First-principles data

atomic O adsorbed on Ru(0001) precovered with 11.8 F per nm², 1.02 nm² cell by rev-vdW-DF2 (remark: this method missed its lab check on clean surfaces) => ΔE<sub>form</sub> (ref. H<sub>2</sub>O(g) and H<sub>2</sub>(g)) 0.49 eV, adsorption energy penalty vs. the clean surface (positive = weaker binding) 1.13 eV
Hf(CH<sub>3</sub>) adsorbed on the Hf/N-terminated HfN(100) surface by r²SCAN+rVV10//rev-vdW-DF2 (remark: the same calculation in rev-vdW-DF2 missed its lab check) => E<sub>form</sub> (ref. Hf(s), CH<sub>4</sub>(g), H<sub>2</sub>(g)) 1.44 eV
N_O near the a-Al<sub>2</sub>O<sub>3</sub>/a-InGaZnO<sub>4</sub> interface, 6.6 Å into the amorphous InGaZnO4 from interface 2, at a site bonded to 2 Ga + 1 In + 1 Zn, Fermi level at the VBM of amorphous InGaZnO4, against N2 molecules and O2 molecules by HSE06 (remark: one site in one model; includes a wider rearrangement of the stack; not converged with the cell's size; an unsure charge correction; not checked against measurements) => ΔH<sub>f</sub> (q = +5) -6.33 eV, ΔH<sub>f</sub> (q = +4) -3.97 eV, ΔH<sub>f</sub> (q = +3) -1.23 eV
atomic H adsorbed on Si-terminated TaSi2(10-12) precovered with 7.9 CH3 per nm², 1.53 nm² cell by RPBE//rev-vdW-DF2 (remark: the same calculation in rev-vdW-DF2 missed its lab check on clean surfaces; the surface itself rearranges; the layer has a lower arrangement that the search missed) => formation energy referenced to gas-phase H<sub>2</sub> -0.49 eV, adsorption energy penalty vs. the clean surface (positive = weaker binding) -0.27 eV
an O vacancy in amorphous Ga-Zn oxide (Ga:Zn = 1:1), mean over 3 sites with 1 Ga + 2 Zn around the O site, Fermi level at the conduction band minimum, against ½O2 by HSE06 (remark: a learned potential made the glass; not checked against measurements) => charged-state formation energy (q = +2) 4.52 eV
interstitial carbon near the interface between amorphous Al<sub>2</sub>O<sub>3</sub> and the underlying amorphous InGaZn<sub>4</sub>O<sub>7</sub>, 3.5 Å into the amorphous InGaZn4O7 from interface 2, bonded to 3 O at charge +4, bonded to 1 In + 2 O at charge +2, Fermi level at the VBM of amorphous InGaZn4O7, against graphite by r2SCAN (remark: one site in one model; includes a wider rearrangement of the stack; not checked against measurements) => ΔH<sub>f</sub> (q = +3) -0.52 eV, ΔH<sub>f</sub> (q = +2) -0.70 eV
F_i in a-Ga-Zn-O (Ga:Zn = 2:1), at a site where it rests at charge -1 as a fluoride ion, with F bonded to Zn at 1.97 Å, Ga at 2.09 Å, Fermi level at the conduction band minimum, against ½F2 by HSE06 (relaxed in HSE06) (remark: a learned potential made the glass; not checked against measurements; one site in one model; includes a lasting rearrangement of the glass) => charged-state formation energy (q = -1) -3.56 eV
SiHI<sub>2</sub> adsorbed on the Si-terminated (111) face of NiSi<sub>2</sub> after preadsorption of 1.7 PF<sub>3</sub> species per nm², 1.15 nm² cell by rev-vdW-DF2 (remark: this method missed its lab check on clean surfaces; an adsorbed state may be short-lived) => formation energy w.r.t. HI(g) + SiH<sub>4</sub>(g) + H<sub>2</sub>(g) -2.65 eV, adsorption energy penalty vs. the clean surface (positive = weaker binding) -0.17 eV
interstitial oxygen in amorphous indium gallium zinc oxide (In:Ga:Zn = 4:1:1), at a site where it rests at charge 0 as a peroxide ion, with O bonded to Ga at 2.00 Å, In at 2.26 Å, Zn at 2.30 Å, and O bonded to Zn at 1.99 Å, Ga at 2.03 Å, In at 2.28 Å, Fermi level at the conduction band minimum, against ½O2 by HSE06 (relaxed in HSE06) (remark: a learned potential made the glass; not checked against measurements, and a related check on crystals missed; one site in one model; includes a lasting rearrangement of the glass) => charged-state formation energy (q = -1) 0.04 eV, charged-state formation energy (q = -2) -0.95 eV
an N vacancy near the interface of Si4O5N2 on Si(001), 1.7 Å into the amorphous Si4O5N2 from interface 1, at a site bonded to 3 Si, Fermi level at the VBM of Si, against N2 molecules by r2SCAN (remark: one site in one model; the carrier is trapped on other atoms nearby; its rebonding leaves an atom further out short of a bond; not checked against measurements) => ΔH<sub>f</sub> (q = 0) 4.38 eV
interstitial C near the interface of Al2O3 on 4H-SiC(0001), 1.1 Å into the amorphous Al2O3 from interface 1, the Si face, (0001), of 4H-SiC against Al2O3, bonded to 1 Al + 2 O at charge +2, bonded to 3 Al + 1 O at charge -2, Fermi level at the VBM of 4H-SiC, against graphite by HISS (remark: one site in one model; includes a wider rearrangement of the stack; not checked against measurements) => ΔH<sub>f</sub> (q = +1) 2.49 eV, ΔH<sub>f</sub> (q = 0) 4.23 eV
SiH<sub>3</sub> adsorbed on F-precovered Rh(111) with 11.9 F atoms per nm², 1.01 nm² cell by RPBE//rev-vdW-DF2 (remark: the same calculation in rev-vdW-DF2 missed its lab check on clean surfaces; an adsorbed state may be short-lived) => ΔE<sub>form</sub> (ref. SiH<sub>4</sub>(g) and H<sub>2</sub>(g)) 0.46 eV
O vacancy near the interface of nitrided SiO2 on 4H-SiC(11-20), 5.3 Å into the amorphous SiO2 from interface 1, at a site bonded to 2 Si, Fermi level at the VBM of 4H-SiC, against O2 molecules by r2SCAN (remark: one site in one model; not checked against measurements) => ΔH<sub>f</sub> (q = +2) 7.60 eV, ΔH<sub>f</sub> (q = +1) 7.13 eV, ΔH<sub>f</sub> (q = 0) 5.85 eV
CHCCHCHC/Ni<sub>2</sub>Al<sub>3</sub>(10-11) (Al-terminated) by RPBE//rev-vdW-DF2 (remark: the same calculation in rev-vdW-DF2 missed its lab check) => ΔE<sub>form</sub> (ref. CH<sub>4</sub>(g) and H<sub>2</sub>(g)) 6.70 eV
SiHI<sub>2</sub> adsorbed on the Si-terminated (110) face of Mo<sub>3</sub>Si after preadsorption of 3.7 N(CH<sub>3</sub>)<sub>2</sub> species per nm², 1.35 nm² cell by r²SCAN+rVV10//rev-vdW-DF2 (remark: the same calculation in rev-vdW-DF2 missed its lab check on clean surfaces; the layer rearranges into a higher form than its reference, and a lower one may exist; the search may have missed a lower arrangement of the layer) => formation energy w.r.t. HI(g) + SiH<sub>4</sub>(g) + H<sub>2</sub>(g) -2.75 eV
dmap adsorbed on Al/Ni-terminated NiAl(110) precovered with 5.3 Al(CH3) per nm², 0.94 nm² cell, dmap: 1-dimethylamino-2-propoxide by r²SCAN+rVV10//rev-vdW-DF2 (remark: the same calculation in rev-vdW-DF2 missed its lab check on clean surfaces; an adsorbed state may be short-lived) => formation energy with CH<sub>4</sub>(g), H<sub>2</sub>O(g), NH<sub>3</sub>(g) and H<sub>2</sub>(g) as reference species 4.47 eV, adsorption energy penalty vs. the clean surface (positive = weaker binding) 1.08 eV
interstitial chlorine in amorphous indium gallium zinc oxide (In:Ga:Zn = 5:1:6), mean over sites, Fermi level at the conduction band minimum, against ½Cl2 by HISS (remark: a learned potential made the glass; not checked against measurements) => charged-state formation energy (q = -1) -1.11 eV
Ga_Al near the a-Al<sub>2</sub>O<sub>3</sub>/a-In<sub>3</sub>GaZn<sub>2</sub>O<sub>8</sub> interface, 0.6 Å into the amorphous Al2O3 from interface 2, at a site bonded to 5 O, Fermi level at the VBM of amorphous In3GaZn2O8, against α-Ga and fcc Al by HSE06 (remark: one site in one model; a hybrid's energy for a metal is a doubtful reference; not checked against measurements) => ΔH<sub>f</sub> (q = 0) 2.84 eV
atomic Si adsorbed on Ir(211) precovered with 3.7 Si per nm², 1.09 nm² cell by rev-vdW-DF2 (remark: this method missed its lab check on clean surfaces) => ΔE<sub>form</sub> (ref. SiH<sub>4</sub>(g) and H<sub>2</sub>(g)) -1.50 eV, adsorption energy penalty vs. the clean surface (positive = weaker binding) 0.96 eV
vacant O site in amorphous In–W–Zn oxide (In:W:Zn = 3:1:2), mean over 3 sites with 2 In around the O site, Fermi level at the conduction band minimum, against ½O2 by HSE06 (remark: a learned potential made the glass; not checked against measurements; single trapped electrons weren't searched, and may be lower in hybrids; some of its traps are shallow in r2SCAN, and may ionise in a larger cell; at some sites another trap is over 1 eV lower) => charged-state formation energy (q = 0) 3.69 eV
AlH(CH<sub>3</sub>)/RhAl(110) adsorption system (Al/Rh-terminated, 7.9 CH<sub>3</sub>/nm² preadsorbed), 1.01 nm² cell by RPBE//rev-vdW-DF2 (remark: the same calculation in rev-vdW-DF2 missed its lab check on clean surfaces; the surface itself rearranges; the layer rearranges into a higher form than its reference, and a lower one may exist) => formation energy with respect to solid Al and gas-phase CH<sub>4</sub> 0.89 eV
O vacancy near the interface of amorphous Al<sub>2</sub>O<sub>3</sub> on monolayer WSe<sub>2</sub>, 5.5 Å into the amorphous Al2O3 from interface 2, at a site bonded to 3 Al, Fermi level at the VBM of monolayer WSe2, against O2 molecules by HISS (remark: one site in one model; not checked against measurements) => ΔH<sub>f</sub> (q = +1) 5.38 eV, ΔH<sub>f</sub> (q = 0) 6.43 eV
a Si vacancy near the interface of SiO2 on Si0.75Ge0.25(110) strained to Si, 8.7 Å into the Si0.75Ge0.25 from interface 1, at a site bonded to 4 Si, Fermi level at the VBM of Si0.75Ge0.25, against Si by r2SCAN (remark: one site in one model; a nearby site is lower; a lower state of another sort isn't counted; not converged with the cell's size; not checked against measurements) => ΔH<sub>f</sub> (q = +1) 4.14 eV
SiCl<sub>3</sub> adsorbed on silicon-terminated PtSi(011) (lattice axes b < a < c) with a precoverage of 10.1 Pt per nm², 1.58 nm² cell by optB88-vdW//rev-vdW-DF2 (remark: the same calculation in rev-vdW-DF2 missed its lab check on clean surfaces; an adsorbed state may be short-lived) => formation energy w.r.t. HCl(g) + SiH<sub>4</sub>(g) + H<sub>2</sub>(g) -4.58 eV, adsorption energy penalty vs. the clean surface (positive = weaker binding) -0.95 eV
P(CH<sub>3</sub>)<sub>2</sub>* on Al/Cu-terminated θ-CuAl<sub>2</sub>(101) by r²SCAN+rVV10//rev-vdW-DF2 (remark: the same calculation in rev-vdW-DF2 missed its lab check) => formation energy w.r.t. CH<sub>4</sub>(g) + PH<sub>3</sub>(g) + H<sub>2</sub>(g) -0.30 eV
O_i in a-In-Zn-O (In:Zn = 1:3), at a site where it rests at charge 0 as a peroxide ion, with O bonded to Zn at 1.98 Å, Zn at 2.00 Å, and O bonded to Zn at 1.99 Å, In at 2.14 Å, Fermi level at the conduction band minimum, against ½O2 by DD-PBE0 (remark: a learned potential made the glass; not checked against measurements, and a related check on crystals missed; one site in one model) => charged-state formation energy (q = 0) 0.80 eV
Ru(acac)2 adsorbed on Al-terminated RuAl(100) precovered with 13.6 O per nm², 1.61 nm² cell, acac: acetylacetonate by optB88-vdW//rev-vdW-DF2 (remark: the same calculation in rev-vdW-DF2 missed its lab check on clean surfaces; the surface itself rearranges; the layer rearranges into a lower form than its reference; an adsorbed state may be short-lived; the layer has a lower arrangement that the search missed; the search may have missed a lower arrangement of the layer; may include a further rebuilding of the surface) => ΔE<sub>form</sub> (ref. Ru(s), CH<sub>4</sub>(g), H<sub>2</sub>O(g), H<sub>2</sub>(g)) 9.41 eV
CCHCO/Pt(111) adsorption system by rev-vdW-DF2 (remark: this method missed its lab check) => formation energy w.r.t. CH<sub>4</sub>(g) + H<sub>2</sub>O(g) + H<sub>2</sub>(g) 3.75 eV
V_O near the a-La<sub>2</sub>O<sub>3</sub>/a-HfO<sub>2</sub> interface, 1.3 Å into the amorphous HfO2 from interface 1, at a site bonded to 3 Hf + 1 La, Fermi level at the VBM of amorphous La2O3, against O2 molecules by HISS (remark: one site in one model; not converged with the cell's size; not checked against measurements) => ΔH<sub>f</sub> (q = -2) 16.35 eV
interstitial fluorine in amorphous indium gallium zinc oxide (In:Ga:Zn = 2:2:1), at a site where it rests at charge -1 as a fluoride ion, with F bonded to Zn at 2.00 Å, In at 2.20 Å, In at 2.47 Å, Fermi level at the conduction band minimum, against ½F2 by r2SCAN (remark: a learned potential made the glass; not checked against measurements; one site in one model; includes a lasting rearrangement of the glass) => charged-state formation energy (q = -1) -3.23 eV
CHCCHCC adsorbed on Al/Co-terminated CoAl(110) precovered with 4.4 O per nm², 0.91 nm² cell by r²SCAN+rVV10//rev-vdW-DF2 (remark: the same calculation in rev-vdW-DF2 missed its lab check on clean surfaces; the energy of spin polarization is rev-vdW-DF2's; the layer rearranges into a lower form than its reference; the slab's lower magnetic state isn't used) => ΔE<sub>form</sub> (ref. CH<sub>4</sub>(g) and H<sub>2</sub>(g)) 6.97 eV, adsorption energy penalty vs. the clean surface (positive = weaker binding) 0.53 eV
Zr(CH<sub>3</sub>NCH<sub>2</sub>) adsorbed on Al-terminated D023-ZrAl<sub>3</sub>(110) by r²SCAN+rVV10//rev-vdW-DF2 (remark: the same calculation in rev-vdW-DF2 missed its lab check) => ΔE<sub>form</sub> (ref. Zr(s), CH<sub>4</sub>(g), NH<sub>3</sub>(g), H<sub>2</sub>(g)) 1.47 eV